Simulation summary

HSE06 gives Cd₂Fe₃O₈ in C2, No. 5 a largest sphere-integrated Fe moment magnitude of 3.95 μB and a largest sphere-integrated O moment magnitude of 0.12 μB.
HSE06 gives Ba₅H(BO₃)₃ in C222₁, No. 20 a calculated direct band gap of 5.11 eV and a calculated electronic band gap E_g with SOC included of 5.11 eV.